DFT results

crystal, space group, theory, result
AuFeTi2, "P4/mmm, #123", r²SCAN, net spin moment 0.0 μB per atom
Y3Mg4S8, C2/m, r²SCAN, yttrium 4d occupation number per atom 2.0; sulfur 3p occupation number per atom 5.1; occupied S 3p band center relative to the Fermi level -4.68 eV
B2CrHf2, "P4/mbm, #127", r²SCAN, average Bader volume of Hf 12.6 Å3; average Bader volume of Cr 13.7 Å3; average Bader volume of B 12.5 Å3
MnTaV, "Imma, #74", r²SCAN, Mn spin moment magnitude (with SOC) 1.90 μB
Ag2AuSbSe4, "I-4, #82", r²SCAN+rVV10, "CIE 1976 lightness 62; CIELAB a* -3; CIELAB b* (+ yellow, − blue) -8; C*_ab 9"
K3O3Rh, "P-1, #2", r²SCAN, closest Rh–O contact distance 1.83 Å; closest K–O contact distance 2.62 Å
Co2Hf8Pt, "C2/m, #12", r²SCAN, "abs. cross section per particle volume (small sphere in water, 400–700 nm) 13 μm²/μm³; abs. cross section per particle volume (small sphere in water, 700–1350 nm) 4.2 μm²/μm³"
Ag3F12Zn4, "Im-3, #204", r²SCAN, silver 4d occupation number per atom 9.6; occupied Ag 4d band center relative to the Fermi level -1.66 eV; zinc 3d occupation number per atom 10; occupied Zn 3d band center relative to the Fermi level -4.16 eV; fluorine 2p occupation number per atom 5.7; occupied F 2p band center relative to the Fermi level -4.00 eV
Ca2PdPt4Si3, "P-4m2, #115", r²SCAN, interband ε_2 at 0.5 eV 87; interband ε_2 at 0.75 eV 41; interband ε_2 at 1 eV 27; interband ε_2 at 1.25 eV 23; interband ε_2 at 1.5 eV 19; interband ε_2 at 2 eV 16
Na3Ba2PaS6, C2/m, r²SCAN+rVV10, formation energy from the elements -1.9 eV atom⁻¹
HfPd2Zr2, "P4/mbm, #127", r²SCAN, real part of the dielectric function at 633 nm -6.6; ε_2 at 633 nm 19
LaPd6Al4, P-6m2, r²SCAN, spectral extent of optical hyperbolicity 0.00 eV; ⟨ε_2^inter⟩ (800–2500 nm) 38
F3Fe4O5, "P-1, #2", r²SCAN+U, E above hull 83 meV/atom; density ρ 4.66 g/cm³
AgAl5Te8, "P-42m, #111", r²SCAN+rVV10, bulk-to-shear modulus ratio 1.96; compressional wave velocity 3.49 km/s; transverse speed of sound 1.92 km/s; average speed of sound 2.14 km/s; Debye temperature 203 K; minimum lattice contribution to the thermal conductivity 0.41 W/m-K
SSb3Te2, "P-3m1, #164", r²SCAN+rVV10, antimony 5s occupation number per atom 1.9; occupied Sb 5s band center relative to the Fermi level -9.26 eV; antimony 5p occupation number per atom 2.8; occupied Sb 5p band center relative to the Fermi level -4.06 eV; tellurium 5s occupation number per atom 1.9; occupied Te 5s band center relative to the Fermi level -11.70 eV
Ag2Cr3S8Ta, "P2221, #17", r²SCAN, net spin moment 0.6 μB per atom
Ag3Cs4F10, "I4/mmm, #139", HSE, magnitude of the largest Ag magnetic moment within atomic spheres 0.64 μB; magnitude of the largest F magnetic moment within atomic spheres 0.13 μB
monoclinic Lu2O3, -, r²SCAN, C44 44.7 GPa; C55 86.9 GPa; C66 108 GPa; C15 13.7 GPa; C25 18.3 GPa; C35 -7.9 GPa
CaPtSi, "Pnma, #62", r²SCAN, "CIE 1976 lightness 76; CIELAB a* 1; CIELAB b* (+ yellow, − blue) 17; C*_ab 17"
Na2(NH3)3BC3N3, "Cmc21, #36", r²SCAN+rVV10, boron 2p occupation number per atom 2.7; centroid of the occupied B 2p PDOS (E_VBM = 0) -5.45 eV; carbon 2p occupation number per atom 2.3; centroid of the occupied C 2p PDOS (E_VBM = 0) -5.30 eV; nitrogen 2p occupation number per atom 4.0; centroid of the occupied N 2p PDOS (E_VBM = 0) -5.61 eV
MgPt3Sn5, "C2/c, #15", r²SCAN, D(E_F) with spin-orbit interaction 0.30 per eV per atom
MnAs2S4, C2/m, r²SCAN+rVV10, electron effective mass along [010] 0.17 m_0; m_e* (7° from [100]) 1.8 m_0; effective electron mass at 7° to the ab-plane normal 12 m_0
Ca2Ir2ZnGe3, Cm, r²SCAN, "plasma frequency 4.09 eV; Fermi velocity v_F (rms) 5.39 ×10⁵ m/s; figure of merit ρ_0λ 16.6 ×10⁻¹⁶ Ω m²; ħω_p,min 3.09 eV; largest intraband plasma frequency 5.41 eV; product of bulk resistivity and mean free path (ρ_0λ) along the optimal axis 10.1 ×10⁻¹⁶ Ω m²"
Al3Sn4Y2, "Cmce, #64", r²SCAN, closest Al–Sn contact distance 2.73 Å; closest Y–Sn contact distance 3.25 Å
AgGeLa2Se5, "Cmc21, #36", r²SCAN+rVV10, formation energy from the elements -1.4 eV atom⁻¹
K2Pd2S4U, "C2/m, #12", r²SCAN, Bader partial charge averaged over K sites 0.81 e; Bader partial charge averaged over Pd sites 0.08 e; Bader partial charge averaged over U sites 2.08 e; Bader partial charge averaged over S sites -0.97 e
Dy4S4Te3, "C2/m, #12", r²SCAN+rVV10, electron effective mass m* 0.40 m_0
AgO8S2Se, "C2/m, #12", r²SCAN+rVV10 shifted to the HSE06 gap, calculated E_onset − E_g 0.20 eV; energy at which direct absorption first reaches 10 per micrometre 2.08 eV; direct absorption coefficient at 589 nm 12 per μm; maximum theoretical PV efficiency for a 0.5-micrometer-thick absorber (direct absorption only) 21.9 %
YRhIrSi2, I-4m2, r²SCAN, D(E_F) 0.39 per eV per atom
F4Na2O2W, "Pbcn, #60", r²SCAN, C11 55.5 GPa; C12 33.3 GPa; C13 31.1 GPa; C22 62.1 GPa; C23 29.3 GPa; C33 61.9 GPa
LiRh(IO3)4, P-1, r²SCAN+rVV10, Bader partial charge averaged over Li sites 0.91 e; Bader partial charge averaged over Rh sites 1.50 e; Bader partial charge averaged over I sites 2.70 e; Bader partial charge averaged over O sites -1.10 e
Cu2InMn, "Fm-3m, #225", r²SCAN, average Bader volume of Cu 14.3 Å3; average Bader volume of Mn 12.6 Å3; average Bader volume of In 17.4 Å3